Simulation summary

At the transition-state theory on rev-vdW-DF2//r²SCAN+rVV10 level, MoO2Br2 adsorbed on a full inhibitor layer of acetylacetone (enol) (bound by Hacac → C5H7O2* + ½ H2; 3.3 per nm²) on bare Mo(110) (1.54 nm² cell) (remark: not checked against measurements; it binds more strongly between the inhibitors; rates may be too high at low temperature; the adsorbed precursor is ionized, so this holds only at about one per cell; with estimated vibrations) shows an Ea(molecular desorption, 400 °C) in the Arrhenius rate law of 0.55 eV, a log10 of the rate constant for non-dissociative desorption in s⁻¹ at 250 °C of 11.6 and a log10 of the rate constant for non-dissociative desorption in s⁻¹ at 400 °C of 12.8.
According to r²SCAN+rVV10, the perovskite phase of BaTiO3 ((111) film at +2% biaxial strain, space group Cm, pseudocubic axes a ≤ b ≤ c) (remark: not checked against measurements) has a mean polar off-centring of titanium along the a axis of 0.135 Å, an avg. Ti polar shift ∥ b of 0.139 Å and a mean Ti polar displacement along the c axis of 0.139 Å.